DFT results

We ran optB88-vdW on a slab cut parallel to the (110) plane of IrPtGe4 (iridium platinum germanide) (approx. thickness 8 Å, Ru instead of the outermost Ir) and found that its density of states within about 0.2 eV of the Fermi level is 0.516 states/eV per atom.

We ran r2SCAN on a (101)-oriented surface of tetragonal Nb2Si (niobium silicide) (No. 140) (5.9 Å thick) and found that its density of states within about 0.2 eV of the Fermi level is 0.811 states/eV per atom.

We ran HSE06 on a (010)-oriented surface of monoclinic ScCoTiSi2 (scandium cobalt titanium silicide) (No. 12) (5.8 Å thick) and found that its density of states within about 0.2 eV of the Fermi level is 0.385 states/eV per atom.

We ran rMS-RPBEl on a (010)-oriented surface of orthorhombic SrRu2Ge2 (strontium ruthenium germanide) (No. 70) (7.8 Å thick) and found that its density of states within about 0.2 eV of the Fermi level is 0.688 states/eV per atom.

We ran r²SCAN+rVV10 on tetragonal intermetallic TiTaNiAu (No. 99) and found that its density of states within about 0.2 eV of the Fermi level is 0.467 states/eV per atom and its mean Fermi velocity is 4.604 10⁵ m/s.

When orthorhombic intermetallic WPt5 (No. 65) is calculated with optB88-vdW, the density of states within about 0.2 eV of the Fermi level is 0.931 states/eV per atom.

We ran HSE06 on the (010) orthorhombic intermetallic Ag2Cu7Al3 surface (No. 44) (16.6 Å thick) and found that its density of states within about 0.2 eV of the Fermi level is 0.221 states/eV per atom.

We ran r2SCAN on a (010)-oriented surface of monoclinic Ba2AuN2 (barium gold nitride) (No. 15) (6.4 Å thick) and found that its density of states within about 0.2 eV of the Fermi level is 0.671 states/eV per atom.

When hexagonal Y2SnN (yttrium tin nitride) (No. 194) is calculated with LDA, the density of states within about 0.2 eV of the Fermi level is 0.297 states/eV per atom.

When the (110) cubic intermetallic TiCrIrZn surface (No. 216) (6.4 Å thick) is calculated with PBEsol, the density of states within about 0.2 eV of the Fermi level is 0.798 states/eV per atom, the spin polarisation near the Fermi level is -8.84 % and the largest spin moment on one atom is 3.249 μB.

We ran r2SCAN on a (001)-oriented surface of tetragonal BaAg4As2 (barium silver arsenide) (No. 136) (10.7 Å thick) and found that its density of states within about 0.2 eV of the Fermi level is 0.192 states/eV per atom.

When the (010) monoclinic intermetallic NiAuZn3 surface (No. 11) (3.7 Å thick) is calculated with r2SCAN, the density of states within about 0.2 eV of the Fermi level is 0.411 states/eV per atom.